Computed values

| Formula | Space group | System | Method | Remark | Substitution energy [eV] |
|---|---|---|---|---|---|
| YZr₄Ru₅ intermetallic | P4/mmm | Hf replacing Y, 1 in 4 | PET-OMat-S (machine-learned potential) | - | -0.65 |
| Sr₃Rh₄Bi₄ intermetallic | I4̄2m | Cu replacing Rh, 1 in 12 | PBEsol | - | 0.37 |
| anatase titanium(IV) oxide | I4₁/amd | Ru replacing Ti, 1 in 10 | r²SCAN | - | 7.49 |
| Ti₃IrRh₂ intermetallic | P4/mmm | vanadium replacing Ti (next to 8 Rh and 4 Ti), 1 in 12 | HSE06 | doubtful: it includes the strain energy of another functional's geometry | 0.07 |
| Sn₂GeSi₂ | P1̄ | Pb replacing Sn (next to 1 Ge, 2 Si and 1 Sn), 1 in 12 | r²SCAN | doubtful: it includes the strain energy of another functional's geometry | 0.44 |
| calcium cobalt copper nitride (Ca₂CoCuN₂) | Pmmm | Ni replacing Co, 1 in 4 | HSE06 | doubtful: it includes the strain energy of another functional's geometry | 0.64 |
| A15 SnTa₃ | - | Ru replacing Sn, 1 in 8 | PET-OMat-S (machine-learned potential) | - | -0.56 |
| Cd5SeTe4 | I-4m2 | Bi substituting for Te (site 2 of 2), 1 in 12 | SOGGA | doubtful: it includes the strain energy of another functional's geometry | 1.94 |
| TiW₆ intermetallic | R3̄m | Hf replacing Ti, 1 in 4 | optPBE-vdW | doubtful: it includes the strain energy of another functional's geometry | 0.53 |
| barium gold copper arsenide (Ba₂AuCu₃As₄) | C222 | P replacing As (site 1 of 3), 1 in 12 | GAM | doubtful: it includes the strain energy of another functional's geometry | 0.28 |
| Zr3IrRhAuZn3 | P3 | Cd substituting for Zn, 1 in 9 | r2SCAN+SOC | doubtful: it includes the strain energy of another functional's geometry | 0.54 |
| ZnHgSSe | Cm | N replacing S (next to 1 Hg and 3 Zn), 1 in 9 | LDA | doubtful: it includes the strain energy of another functional's geometry | 2.66 |